Calculations on the 6-cation-layer unsupported (101) slab of anatase TiO2 (space group I41/amd) (2×1 cell, bare, doped with 1 N for O and 1 F for O per 39 Å² cell, dopants in the second cation layer) with r2SCAN on r2SCAN+rVV10 geometries (remark: not checked against measurements) yield a solution energy (taking up HF and NH3 and giving off H2O) of 1.473 eV per N and a change on doping in the vacuum-level step (face near the dopants minus far face) of -0.18 eV. Calculations on an ordered monolayer of the phosphonic acid C18H39O3P (R-PO(OH)2 → RPO3H* + ½ H2, R = octadecyl) on unfunctionalized ZrN(100) (1-molecule cell, 3.18 molecules/nm²) with optB88-vdW on rev-vdW-DF2 geometries (remark: not checked against measurements; noisy by about 0.05 eV) yield a work function of the uncoated surface of 2.70 eV. With DFT-PBEsol, we obtain for the band of the bend of GeH bonded to three Si (mixed with the bend of SiH bonded to four Si; 2 modes per cell) at the reacting site before the step H* + H* → H2(g) (at an adatom and the nearest rest atom (Si-H and Ge-H)) on otherwise clean Si(111)-2×2 with adatoms (simulation cell of 1.5 nm²) (remark: not checked against measurements; rough, from few k-points) an infrared intensity (per cell, summed over both in-plane directions) of 810 km/mol. With HSE06 on r2SCAN geometries, we obtain for an O atom (bonded to 3 Ga; 2.94 Å from the defect) at interstitial H (charge +1; as a hydroxyl; nearest metals Ga at 2.4 Å, Ga at 2.4 Å, Zn at 2.4 Å, Ga at 2.8 Å and Zn at 3.1 Å) in amorphous InGaZnO_x (In/Ga/Zn molar ratio 1/4/1) (remark: such values missed their lab check; a learned potential made the glass) a quadrupole coupling C_Q of ¹⁷O of 4.75 MHz. Calculations on the etch step *Ga + *SbH2 + HCl(g) → *Ga-Cl + SbH3(g) (HCl turning SbH2 into SbH3; once the site has reacted with 2 HCl) on bare GaSb(110) (1.58 nm² cell) with r2SCAN+rVV10 (remark: the saddle covers only a later part of the step; so low a frequency is only rough) yield a lower bound on the transition state's imaginary frequency of 179 cm-1. With DFT-r2SCAN, we obtain for interstitially incorporated Au in amorphous Al2O3 (q = -1 e, Fermi level in mid-gap, arithmetic mean over the global-minimum sites of the cells) (remark: not checked against measurements; a learned potential made the glass) a solution energy (against bulk Au) of 2.65 eV and a solution energy (against a free Au atom) of -0.78 eV. Calculations on the breaking of the Sn-O bond in a cluster model of SnO2, Sn(OH)F2-OSn(OH)3, on reaction with HF2⁻ in the aqueous phase (explicit solvation by 3 further H2O, 1 mol dm⁻³ etchant, mechanism in which the metal first coordinates the new ligand) with LC-ωPBE-D3(BJ)/SMD//B3LYP-D4 (remark: this method missed its lab check; the change with temperature is unreliable; the metal has fewer neighbors than in many solids, so may react far more easily than its film; the metal may hold too few waters; ωB97M-V's barriers on metals are below measured ones; forms with a further bridge, which can be much lower, were left out) yield a log10 of the Eyring rate per bond in s⁻¹ (80 °C, 1 mol/L of etchant) of 0.2. Calculations on a regular Si-O bond near the interface of SiO2 on Si0.5Ge0.5(001) strained to Si (0.8 Å into the amorphous SiO2 from interface 1, total charge 0, reaction: among the atoms of Si-O + H2O, a step that breaks O-H and forms Si-O, Si-O and O-H) with r2SCAN+rVV10 (remark: one path at one site in one model; a more direct path may be much lower; not checked against measurements) yield a forward barrier of 2.16 eV and a reverse barrier of 0.83 eV. Calculations on CH3CCH(ads) → CH2CCH(ads) + H(ads) on Al-terminated NiAl(100) with r2SCAN+rVV10//rev-vdW-DF2 (remark: the same calculation in rev-vdW-DF2 missed its lab check) yield an activation barrier from the adsorbed reactant of 1.07 eV and an energy of the transition state relative to the gas-phase reactant of -1.88 eV. With DFT-HSE06, we obtain for germanium replacing yttrium complexed with zirconium replacing yttrium in bixbyite Y2O3 (ground-state configuration in each charge state) (remark: not checked against measurements) a change in formation energy at a hydrostatic volume change of -1.5% (charge -2, Fermi level at the valence band top) of 71 meV, a change in formation energy at a hydrostatic volume change of +1.5% (charge -2, Fermi level at the valence band top) of -81 meV, a change in formation energy at -2% biaxial strain in the (001) plane in the most favourable orientation (charge -2, Fermi level at the valence band top) of -68 meV, a change in formation energy at +2% biaxial strain in the (001) plane in the most favourable orientation (charge -2, Fermi level at the valence band top) of -359 meV, a change in formation energy at -1% strain under uniaxial stress along [110] in the most favourable orientation (charge -2, Fermi level at the valence band top) of -61 meV and a change in formation energy at +1% strain under uniaxial stress along [110] in the most favourable orientation (charge -2, Fermi level at the valence band top) of -73 meV. Calculations on the band of the C-H stretch of CH bonded to two C and Hf (5 modes per cell) at the reacting site after the step O-Hf(C5H5)(NMe2)(OH)* + H2O → O-Hf(C5H5)(OH)2* + HNMe2 (earlier: HfCp(NMe2)3 binds at O-H and loses NMe2 as HNMe2, then H2O replaces the grafted group's NMe2 with OH, releasing HNMe2) on low-cristobalite SiO2(101) (single-silanol coverage: 4.9 nm⁻²) (simulation cell of 1.6 nm²) with r2SCAN+rVV10 (remark: such values missed their lab check in r2SCAN+rVV10; the product may have lower forms) yield a harmonic wavenumber of the band's lowest mode of 3196 cm-1 and a harmonic wavenumber of the band's highest mode of 3228 cm-1. With LAK on r2SCAN geometries, we obtain for an In atom (bonded to 6 O at 2.10 to 2.40 Å) in amorphous In-Zn-O with In:Zn = 2:1 (quenched, defect-free, sample ID 5) (remark: such values missed their lab check, which had only other elements; a learned potential made the glass) a quadrupole coupling C_Q of ¹¹⁵In of 114 MHz. Calculations on the splitting of surface-bound MoF6 into adsorbed MoF5 and one fluorine adatom on the silicon-terminated (112) face of tetragonal MoSi2 precovered with 7.3 hydrogen atoms per square nanometer (A = 1.24 nm²) with r2SCAN+rVV10//rev-vdW-DF2 (remark: the same calculation in rev-vdW-DF2 missed its lab check on clean surfaces' barriers; the layer rearranges into a higher form than its reference, and a lower one may exist; a ligand has nearly left the adsorbed molecule; the surface itself rearranges; the saddle is mainly another motion than the bond's breaking) yield an activation barrier from the adsorbed reactant of 0.46 eV. With optB86b-vdW on r2SCAN geometries, we obtain for zirconium diffusion via vacancies in MoP in P-6m2 (replacing molybdenum, with a molybdenum-site vacancy as its partner) (remark: not checked against measurements; a structure wasn't relaxed in its final electronic state; activation energies built on it missed their lab check) a migration barrier (within the (001) plane) of 3.99 eV, a upper bound on the migration barrier (in all three dimensions) of 5.41 eV and a top of the highest hop in which the guest moves (above the lowest guest-vacancy pair) of 3.05 eV. With DFT-r2SCAN, we obtain for one excess In atom in CoSi2 in Fm-3m (on a Si site, having kicked out the Si atom) a Bader charge of In of 0.52 e, a magnetic moment of In of 0 μB, a relaxation volume of 21.5 Å³, a shortest In-Co distance of 2.44 Å and a shortest In-Si distance of 2.51 Å. With RPBE ΔSCF on r2SCAN+rVV10 geometries, we obtain for a C atom (bonded to H and 2 C, and to Rh of the surface; one of 4 alike) of intact adsorbed HfCp(NMe2)3 on uncovered (111) face of rhodium (coverage = 1.01/nm2) (remark: its lab check passed, but had no case like this; partly dissociated, with a bond stretched by over 18%) a core-level C 1s binding energy (from the Fermi level, calibrated to one measured line) of 284.09 eV.